[r²SCAN] YAuAl₃ intermetallic (space group Pnma): DOS at the Fermi level = 0.28 per eV per atom